Simulation summary

Q: What does DFT-r2SCAN give for a GaWZn₂(1 1 1) slab (space group No. 123)?
A: The electron work function is 4.79 eV.

Q: What does r2SCAN+U give for Ca5V3O13 (space group P63/m)?
A: The E_form is -2.96 eV/atom.

Task: estimate the HSE06 with spin-orbit coupling where it matters, averaged at 300 K result for BeCdTe₂ (space group No. 33) (carriers: holes).
Answer: HSE06 mean hole effective mass m_h* 0.50 mₑ

Q: What does DFT-r2SCAN give for Ti9GeS16 (space group P-3m1)?
A: The mean atomic volume is 19.2 Å^3/atom.

Task: estimate the DFT-r2SCAN result for Heᵢ in lambda-ditantalum pentoxide (remark: in a cell of 28 atoms).
Answer: He–host binding energy for a single guest atom -0.79 eV and ΔV on adding one He atom 1.1 Å3

Q: What does DFT-r2SCAN give for Sr4NiGe3Te4O24 (space group P312)?
A: The computed band gap E_g is 2.31 eV.

Task: estimate the DFT-r2SCAN result for RbLiBaCaH6 (space group R3).
Answer: magnetization M 0.00 Bohr magnetons per atom

Task: estimate the DFT-r2SCAN result for a Ni₂PtTa(1 1 0) slab (space group No. 139) (without spin polarization).
Answer: γ_surf 2.59 J/m^2

Q: What does DFT-r2SCAN give for an AgCaPd₆(1 1 2) slab (space group No. 123)?
A: The electron work function is 4.14 eV.

Task: estimate the DFT-r2SCAN result for a CoCuGaZn(2 1 0) slab (space group No. 216).
Answer: γ_surf 1.58 J/m^2

Task: estimate the DFT-HSE06 result for As₃La₂Li₃ (space group No. 193).
Answer: computed band gap E_g 0.86 eV

Task: estimate the DFT-r2SCAN result for neutral V_Co in Co₂Nb₁₀Pt₃ (space group No. 58).
Answer: M_tot(with vacancy) − M_tot(pristine) 1.05 μ_B

Q: What does DFT-r2SCAN give for CsGaSe₂-mC64?
A: The theoretical density is 4.62 g cm⁻³, the formation energy with respect to competing phases is -54 meV per atom and the atomization energy per atom is 3.32 eV/atom.

Q: What does rev-vdW-DF2 give for Bi6Zr5Se16 (space group C2/m)?
A: The magnetization M is 0.00 Bohr magnetons per atom.

Q: What does DFT-r2SCAN give for an IrNNi₄(0 1 0) slab (space group No. 65)?
A: The γ_surf is 0.78 J/m^2.

Q: What does r2SCAN+rVV10 give for BaHI (space group P4/nmm)?
A: The magnetization M is 0.00 Bohr magnetons per atom.

Task: estimate the DFT-r2SCAN result for CoGa₃O₆ (space group No. 11).
Answer: E_form -1.87 eV/atom

Q: What does DFT-r2SCAN give for BPt₂ (space group No. 160)?
A: The magnetization M is 0.00 Bohr magnetons per atom.

Q: What does DFT-PBEsol give for a Hf₅N₄Te₄(2 0 1) slab (space group No. 10) (remark: perhaps lowered by a distortion)?
A: The γ_surf is 0.63 J/m^2.

Task: estimate the DFT-HSE06 result for ordered Hg₀.₂₅Zn₀.₇₅S (space group No. 215).
Answer: computed band gap E_g 2.44 eV

Task: estimate the DFT-r2SCAN result for Ba₃O₇Si₂ (space group No. 15).
Answer: shear modulus of elasticity 29 GPa and Young's modulus 76 GPa

Task: estimate the r2SCAN+rVV10 result for BaClMgSb (space group No. 166).
Answer: theoretical density 4.11 g cm⁻³, formation energy with respect to competing phases 27 meV per atom and atomization energy per atom 3.75 eV/atom

Task: estimate the r2SCAN+rVV10 result for a Ca₃SSeTe(10-10) slab (space group No. 186).
Answer: γ_surf 0.73 J/m^2

Q: What does DFT-r2SCAN give for a Ga₂MgPt(0 1 0) slab (space group No. 63)?
A: The electron work function is 3.48 eV.